DFT results

SiHCl₃ on clean Ir(111), adsorbed without dissociation, 0.98/nm²; r2SCAN+rVV10 (remark: partly dissociated, with a bond stretched by over 18%; at best metastable, as a reacted form is lower in r2SCAN+rVV10); closest bonding distance of adsorbate Cl to surface Ir 2.42 Å; closest bonding distance of adsorbate Si to surface Ir 2.30 Å; largest change in silicon-chlorine bond length on adsorption 0.397 Å; largest change in silicon-hydrogen bond length on adsorption 0.009 Å